Calculated properties

CuPt<sub>2</sub>S<sub>4</sub> [P2/m], neutral S vacancy | HSE06 hybrid DFT | change in net spin moment caused by a single vacancy: 0.00 Bohr magnetons
Ag<sub>2</sub>Ga<sub>2</sub>STe<sub>3</sub> [C2], neutral S vacancy | r2SCAN+rVV10 | change in net spin moment caused by a single vacancy: 0.00 Bohr magnetons
Cd3BeTe4 [P-43m], neutral Cd vacancy | r2SCAN+rVV10 | change in net spin moment caused by a single vacancy: 1.27 Bohr magnetons
AlRh<sub>6</sub>Ti<sub>5</sub> [Immm], neutral Rh vacancy | DFT-LDA | change in net spin moment caused by a single vacancy: 0.00 Bohr magnetons
tetragonal barium molybdate(VI), neutral Mo vacancy | r2SCAN meta-GGA | change in net spin moment caused by a single vacancy: 0.00 Bohr magnetons
Ag<sub>2</sub>La<sub>2</sub>Zn<sub>15</sub> [R-3m], neutral Zn vacancy | r2SCAN meta-GGA | change in net spin moment caused by a single vacancy: 0.00 Bohr magnetons
IMoS [F-43m], neutral Mo vacancy | r2SCAN+rVV10 | change in net spin moment caused by a single vacancy: 0.00 Bohr magnetons
Co<sub>2</sub>NbY<sub>2</sub> [Immm], neutral Y vacancy | r2SCAN meta-GGA | change in net spin moment caused by a single vacancy: 0.15 Bohr magnetons